{"compound": "CdZnCu₄Ge₂S₂Se₆", "space_group": "No. 8", "method": "HSE", "lattice constant a [Å]": 11.09, "lattice constant b [Å]": 7.966, "lattice constant c [Å]": 7.926, "density [g/cm³]": 5.289, "mean distance to the nearest neighbour [Å]": 2.344, "β of the conventional cell [°]": 90.41}
{"compound": "Fe₁₀Cr₂Dy", "space_group": "No. 71", "method": "GGA-PBE", "lattice constant a [Å]": 4.661, "lattice constant b [Å]": 8.341, "lattice constant c [Å]": 8.430}
{"compound": "ZrSc₂Cd", "space_group": "No. 123", "system": "biaxially strained by +2.25% in the (001) plane", "method": "r²SCAN", "lattice constant a [Å]": 3.372, "lattice constant c [Å]": 8.190, "density [g/cm³]": 5.234, "mean distance to the nearest neighbour [Å]": 3.117, "shortest distance from Zr to its first shell of neighbours [Å]": 3.197, "longest distance from Zr to its first shell of neighbours [Å]": 3.372}
{"compound": "Bi3CrNbO9", "space_group": "P21", "method": "PBE+U", "lattice constant a [Å]": 5.485, "lattice constant b [Å]": 5.543, "lattice constant c [Å]": 12.83, "β of the conventional cell [°]": 101.4}